Simulation summary

HfZrSe3Te (space group C2/m), two-dimensional crystal, 1L nanosheet / PET-OMat-S+D3(BJ) (machine-learned potential) / cleavage energy 0.42 J/m²
ZrSnS4 (space group Pmc2_1), two-dimensional crystal, 2 monolayers / HSE06+D3 / cleavage energy 0.23 J/m²
Re2SSe3 (space group P-1), sheet, 1 layer / HSE06+D3 / cleavage energy 0.32 J/m²
Pt3Se4Te2 (space group Cm), sheet, 2 layers / rVV10 / cleavage energy 0.64 J/m²
TaSn3S2Se6 (space group P2/m), sheet, 1 layer / r²SCAN+D3(BJ)+SOC / cleavage energy 0.31 J/m²
Bi2Sb3GaTe9 (space group Cm), two-dimensional crystal, 2 monolayers / rVV10 / cleavage energy 0.45 J/m²
AlSiTe (space group R-3m), two-dimensional crystal, 2 monolayers / r²SCAN+rVV10 / cleavage energy 0.25 J/m²
CoCl3 (space group R-3), two-dimensional crystal, 2 monolayers / r²SCAN+rVV10 / cleavage energy 0.25 J/m²
PtS2 (space group P6_3mc), two-dimensional crystal, 4 monolayers / DFT (LDA) / cleavage energy 0.25 J/m²
TaPt2S2Se4 (space group Cm), sheet, 1 layer / rVV10 / cleavage energy 0.54 J/m²
Pd2GeO6 (space group C2/m), two-dimensional crystal, 2 monolayers / rVV10 / cleavage energy 0.47 J/m²
Zr2TaSe6 (space group R-3), two-dimensional crystal, 2 monolayers / vdW-DF2 / cleavage energy 0.28 J/m²
TlCdFBr2 (space group P21/m), sheet, 1 layer / DFT (LDA) / cleavage energy 0.22 J/m²
HgTeSe2 (space group C2/m), sheet, 1 layer / DFT (LDA) / cleavage energy 0.54 J/m²
TiS2I2 (space group C2/m), two-dimensional crystal, 3 monolayers / rVV10 / cleavage energy 0.29 J/m²
SnI2O6F2 (space group P2_1), two-dimensional crystal, 2 monolayers / CHGNet 0.3.0+D3(BJ) (machine-learned potential) / cleavage energy 0.32 J/m²
TeO3 (space group C2/m), sheet, 3 layers / rVV10 / cleavage energy 0.33 J/m²
VMoNbS6 (space group Cm), two-dimensional crystal, 2 monolayers / rVV10 / cleavage energy 0.51 J/m²
ZrSe2I2 (space group C2/m), two-dimensional crystal, 3 monolayers / PET-MAD-S 1.6+D3(BJ) (machine-learned potential) / cleavage energy 0.26 J/m²
MnGeTe3 (space group R-3), sheet, 1 layer / r²SCAN+rVV10 / cleavage energy 0.34 J/m²
CaPS3 (space group R-3), sheet, 4 layers / rVV10 / cleavage energy 0.30 J/m²
Bi4Sb2Se4Te5 (space group Cm), two-dimensional crystal, 1L nanosheet / rVV10 / cleavage energy 0.40 J/m²
TiSn3S8 (space group P2/m), two-dimensional crystal, 1L nanosheet / r²SCAN+D3(BJ) / cleavage energy 0.30 J/m²
Tl2O (space group R-3m), sheet, 1 layer / PET-MAD-S 1.6+D3(BJ) (machine-learned potential) / cleavage energy 0.34 J/m²